Within LAK on r²SCAN geometries, a Ga atom (neighbours O at 1.83, 1.85 and 1.86 Å; nearest metal Ga at 3.02 Å; 1.81 Å from the defect) at an O vacancy (charge +1; the missing O was bonded to 2 Ga and 1 Zn; nearest metals Ga at 1.8 Å, Ga at 1.9 Å, Zn at 2.7 Å, Ga at 3.5 Å and Zn at 3.6 Å) in a-In–Ga–Zn–O with cation ratio In:Ga:Zn = 1:3:2 (remark: a learned potential made the glass; this form is never the stable one in HSE06) is found to have a s-orbital spin population in the atom's PAW sphere of 0.042 electrons, a l = 1 projected spin population in the atom's PAW augmentation sphere of 0.071 electrons and a d contribution to the atomic spin moment inside the PAW sphere of 0.011 electrons.
An O atom (bonded to 3 Zr at 2.08 to 2.16 Å; 4.2 Å into the monoclinic ZrO2(010) from the electrode's outer plane) in a stack of monoclinic ZrO2(010) between TiN(001) electrodes with 5.5 more O per nm² was studied in PBEsol ΔSCF on r²SCAN geometries (remark: atoms' shifts narrowly missed their lab check; one small model of the interface; the oxide's binding energies are probably too high), where its O 1s core-level binding energy referenced to EF and calibrated against one experimental peak equals 530.28 eV.
Within optB88-vdW//rev-vdW-DF2, the surface reaction NH(ads) → H(ads) + N(ads) on Al-terminated Al3Ti(110) (remark: the same calculation in rev-vdW-DF2 missed its lab check) is found to have an activation barrier relative to the adsorbed reactant of 1.33 eV.
the gas-phase protolysis Ni(CH2CHCH2)Cp + HCl → NiCpCl + CH3CHCH2 was studied in r²SCAN-D4//ωB97X-D3(BJ) (remark: the same calculation in ωB97M-V missed its lab check on activation energies), where its enthalpy barrier at 298 K with respect to the free reactants on the triplet potential energy surface equals 99.5 kJ mol⁻¹.
Within r2SCAN, an O atom (bonded to 2 Ga and 1 Zn at 1.82 to 2.00 Å) in a-In–Ga–Zn–O with cation ratio In:Ga:Zn = 2:3:1 (defect-free, quenched sample 2) (remark: such values missed their lab check; a learned potential made the glass) is found to have an electric quadrupole coupling constant C_Q of the O-17 nucleus of 6.43 MHz and a quadrupolar asymmetry parameter ηQ of 0.08.
polar orthorhombic (Pca21) ZrO2 with Ca on 3.12% of the cation sites and compensating vacancies on 1.56% of the O sites ((111) film at -2% biaxial strain, one quasi-random Zr31CaO63 cell, single domain, axis 1 the long one and 3 along the polarization as counted from fluorite) was studied in r²SCAN+rVV10, where its clamped-ion piezoelectric constant e33 equals 0.61 C/m2, its e33, ionic part equals -2.74 C/m2 and its clamped-ion elastic modulus C33 equals 434 GPa.
A Hf atom (bonded to 4 Br, and to 3 O of the surface) of intact adsorbed HfBr4 on 4H-SiC(0001), with one OH on each top Si atom (coverage 1.02 per nm²) was studied in r²SCAN ΔSCF on r²SCAN+rVV10 geometries (remark: not checked against measurements; an idealized termination; less sure for a transition metal in a compound), where its hafnium 4f7/2 core-electron binding energy shift (ΔCEBE) from Hf bonded to 4 Br in gaseous HfBr4 equals -2.09 eV, its Hf 4f7/2 BE shift, initial-state part (reference: Hf bonded to 4 Br in gas-phase HfBr4) equals -0.94 eV and its final-state term of ΔBE(Hf 4f7/2) vs. gas-phase HfBr4 (reference Hf bonded to 4 Br) equals -1.15 eV.
Mo3Al (Pm-3n, No. 223) (0.2 at.% excess Al) was studied in PBEsol + transition-state theory with r²SCAN vibrations (remark: the same calculation in r2SCAN missed its lab check on diffusion in compounds; a lower path may exist), where its local Arrhenius slope at 300 °C, as an activation energy, of the net-transport (not tracer) diffusivity of Mo equals 4.46 eV, its log₁₀(D / cm² s⁻¹) for net Mo transport at 100 °C (non-tracer) equals -62.0, its log₁₀(D / cm² s⁻¹) for net Mo transport at 300 °C (non-tracer) equals -41.0 and its log₁₀(D / cm² s⁻¹) for net Mo transport at 400 °C (non-tracer) equals -35.1.
wurtzite Al0.67Sc0.33N with Be on 12.5% of the cation sites and compensating vacancies on 4.17% of the N sites (stress-free, one quasi-random Al26Sc16Be6N46 cell, lowest unconstrained path found for polarization reversal in 48 formula units) was studied in r²SCAN+rVV10, where its VTS per cation equals 22.59 Å^3, its c/a ratio in the transition-state geometry equals 1.483 and its calculated band gap (at the transition state) equals 1.42 eV.
the aqueous cleavage of the Si-O bond of Si(OH)3-OSi(OH)3 (a cluster model of SiO2) by HF with HCl (3 further explicit waters, etchant at 1 mol/L, its parts already together, associative path) was studied in ωB97M-V/C-PCM//B3LYP-D4 (remark: this method missed its lab check; the change with temperature is unreliable), where its common logarithm of the transition-state theory (TST) rate per bond per second with 1 molar pre-associated etchant at 80 °C equals 3.4.
the reaction Al(N(CH3)2)2(acac)* → Al(N(CH3)2)(acac)* + N(CH3)2* on Al/Ni-terminated NiAl(110) (acac: acetylacetonate) was studied in optB88-vdW//rev-vdW-DF2 (remark: the same calculation in rev-vdW-DF2 missed its lab check), where its activation barrier relative to the adsorbed reactant equals 0.31 eV and its saddle-point energy with respect to the gaseous reactant equals -1.92 eV.
the elementary step SiO* → O* + Si* on C54-TiSi2(111) with Si termination was studied in harmonic transition-state theory on optB88-vdW//rev-vdW-DF2 (remark: the same calculation in rev-vdW-DF2 missed its lab check on barriers; the surface itself rearranges), where its log10 of the reverse rate constant in s⁻¹ at 300 °C, per site at unit coverages equals 9.2.
the aqueous cleavage of the Sc-O bond of Sc(OH)2(H2O)-OSc(OH)2(H2O) (a cluster model of Sc2O3) by HF2⁻ (3 further explicit waters, etchant at 1 mol/L, a path on which the metal first binds the new group) was studied in B3LYP-D4/C-PCM (remark: this method missed its lab check; the metal has fewer neighbors than in many solids, so may react far more easily than its film; the metal may hold too few waters; ωB97M-V's barriers on metals are below measured ones; forms with a further bridge, which can be much lower, were left out), where its free-energy increase ΔG at 25 °C between the two states identified by ωB97M-V as setting the barrier equals 48.3 kJ mol⁻¹.
a slab model of the orthorhombic Pca21 HfO2 (001) surface (free-standing, 4 cation layers) (polar axis c, in-plane lattice relaxed, with areas as cut, bare, faces named by its polarization as cut) was studied in HSE06 on r²SCAN+rVV10 geometries (remark: not checked against measurements), where its energy of the uncleaved crystal above the bulk monoclinic phase (space group P21/c) equals 72.4 meV per cation.
Within r²SCAN+rVV10//rev-vdW-DF2, *CH2CHCCH → *CH2CHCC + *H over Mo(111) (remark: not checked against measurements) is found to have a reaction energy with each species adsorbed separately of -0.52 eV.
Within rev-vdW-DF2 on r²SCAN+rVV10 geometries, one Sb atom on free-standing graphene with a four-atom vacancy (one C plus its three nearest neighbours removed) whose 6 rim atoms each carry one H (remark: not checked against measurements) is found to have an energy barrier for passing through the monolayer from the landing site of 0.98 eV and a barrier to cross the sheet from its most stable binding site of 1.26 eV.
the gas-phase reaction AlH2(OEt) → AlH3 + MeCHO was studied in r²SCAN-D4//PBE0-D3(BJ) (remark: not checked against measurements), where its reaction enthalpy at 298 K equals 203.7 kJ mol⁻¹.
SiCl2I2(ads) on TaSi2(10-12) with Si termination was studied in detailed balance with unit sticking on optB88-vdW//rev-vdW-DF2 (remark: the same calculation in rev-vdW-DF2 missed its lab check on binding energies), where its desorption rate constant at 200 °C, log10(k/s⁻¹) equals 10.8, its desorption rate constant at 300 °C, log10(k/s⁻¹) equals 11.8 and its desorption rate constant at 400 °C, log10(k/s⁻¹) equals 12.5.
Within r2SCAN, interstitial O at the coincidence interface of C54 TiSi2(001) with Ru(0001) (most stable interstitial site, one solute atom per 0.79 nm², matched at 1:3 surface cells, rotated by 29.9°, Ru strained by 2% and 1.4%, with a the shortest axis and c the longest) (remark: not checked against measurements; an idealized interface, with no sites tried inside the Ru) is found to have an E_seg relative to a bulk TiSi2 interstitial site (negative = bound) of -0.56 eV.
F on O's site in amorphous In2O3 (at an O site originally bonded to In at 2.13 Å, In at 2.14 Å, In at 2.31 Å, In at 2.34 Å, Fermi level at the conduction band minimum, against ½F2 and ½O2) was studied in DD-PBE0 (remark: a learned potential made the glass; not checked against measurements; one site in one model; the ion has left its site, so it's more like an interstitial near a neutral vacancy), where its formation energy at charge -1 equals -0.38 eV.
the cleavage of the Si–Sn bond by HF in water for the SiH3-SnH3 cluster model of SiGeSn (3 further explicit waters, etchant at 1 mol/L, associative path) was studied in ωB97M-V/SMD//B3LYP-D4 (remark: this method missed its lab check), where its G(reactant complex) − G(separated reactants) at 25 °C equals 31.0 kJ mol⁻¹, its G(TS1) − ΣG(isolated reactants) at 25 °C (Si–F bond formation and 2 H transfers) equals 66.4 kJ mol⁻¹, its relative Gibbs energy of intermediate 1 (adduct, 25 °C, separated reactants = 0) equals 65.8 kJ mol⁻¹, its Gibbs free energy of the second intermediate (bond cleaved, new group on the central atom) relative to the separated reactants at 25 °C equals 61.8 kJ mol⁻¹, its ΔG(TS3, 2 H transfers) vs. separated reactants at 25 °C equals 65.8 kJ mol⁻¹ and its ΔG of the product complex vs. separated reactants (25 °C) equals -39.5 kJ mol⁻¹.
the gas-phase reaction CuCp2 + H2O → CuCp(OH) + CpH was studied in ωB97M(2)//PBE0-D3(BJ) (remark: not checked against measurements; the saddle lies below the separated products; the barrier from the reactants' complex may be much higher), where its one-step barrier height in enthalpy at 298 K with respect to the free reactants equals 61.6 kJ mol⁻¹.
Within r²SCAN ΔSCF, a complex of a substitutional N impurity at the O site and a substitutional N impurity at the O site in anatase (titania) (charge +2, atom: O with 3 Ti at 1.87 to 1.96 Å, 2.8 Å from the defect) (remark: such values missed their lab check) is found to have an O 1s BE shift vs. pristine crystal of 0.54 eV, an O 1s initial-state CLS vs. defect-free bulk of 0.44 eV and a final-state term of the O 1s CLS (referenced to the defect-free bulk) of 0.10 eV.
the dissociation of adsorbed Al(CH3CH(CH2)CH3)Br into adsorbed AlBr and CH3CH(CH2)CH3 on Al-terminated Al3Ta(110) was studied in harmonic transition-state theory on RPBE//rev-vdW-DF2 (remark: the surface itself rearranges), where its log10 of the reverse rate constant in s⁻¹ at 300 °C, per site at unit coverages equals 8.4.